At the r2SCAN + SOC level, hole-type charge carriers in monoclinic Ge2 N2 Sr3 (space group P21/m, no. 11) (remark: The undoped crystal's own electrons and holes change the coefficient by 10 μV/K or more up to 10²¹ per cm³ at 300 K, up to 10²¹ at 600 K and up to 10²¹ at 900 K, and the second set's often at heavier doping and lower temperature too. Those values, of which some even have their sign reversed, hang on the overlap, and on giving electrons and holes the same relaxation time. r2SCAN can close a real gap. HSE06 gives these bands no gap) shows a S (600 K, doping 1e+18 cm⁻³) of -7 μV/K, a S (600 K, doping 1e+19 cm⁻³) of -7 μV/K, a S (600 K, doping 1e+20 cm⁻³) of -7 μV/K and a S (600 K, doping 1e+21 cm⁻³) of -12 μV/K.
At the DFT-r2SCAN level, cubic Ga1 Ir1 Ru1 Zr1 (space group F-43m, no. 216) (at 600 K) shows a frequency at which the normalised accumulated lattice thermal conductivity reaches 50% of 82 cm^-1 and a frequency at which the normalised accumulated lattice thermal conductivity reaches 90% of 168 cm^-1.
At the r2SCAN+U level, tetragonal Ba1 Co4 O12 Sb2 (space group I4/m, no. 87) (at 300 K) shows an a-axis lattice thermal conductivity of a single 100 nm grain of 4.9 W m⁻¹ K⁻¹, an intragranular κ_lat along the b axis (grain size 100 nm) of 4.9 W m⁻¹ K⁻¹ and a lattice thermal conductivity κL of an individual 100 nm crystallite along the c axis of 11 W m⁻¹ K⁻¹.
At the r2SCAN+U level, trigonal Ba1 Co1 O2 (space group P3121, no. 152) (at 300 K) shows a frequency at 50% cumulative lattice thermal conductivity for 100 nm grains of 46 cm^-1 and a frequency at 90% cumulative lattice thermal conductivity for 100 nm grains of 142 cm^-1.
At the DFT-r2SCAN level, Ti2Se3 (space group R-3) shows an average volume per atom of 20.5 Å^3/atom.
At the r2SCAN+U level, ErFeO3 orthoferrite (at 600 K) shows a κL of 2.7 W m⁻¹ K⁻¹, a lattice thermal conductivity κl in the absence of isotopic disorder of 2.7 W m⁻¹ K⁻¹, a phonon thermal conductivity κph in grains of size 100 nm of 2.2 W m⁻¹ K⁻¹, a phonon thermal diffusivity of 0.76 mm²/s, a ρc_v of 3.51 MJ/(m³ K) and a heat-capacity-weighted anharmonic phonon linewidth as a percentage of frequency of 5.7.
According to DFT-r2SCAN, zinc-blende GaSb has a phonon-induced slope of Eg(T) at room temperature without thermal expansion of -0.19 meV/K, a fixed-lattice el-ph contribution to ΔEg(ZPR) of -19 meV and an explicit electron-phonon contribution to the Eg shift at room temperature (zero-point plus thermal) of -63 meV.
At the DFT-r2SCAN level, Er(OH)3 (space group P63/m) (remark: without LO-TO splitting) shows a highest optical phonon frequency at Γ of 3799 cm^-1.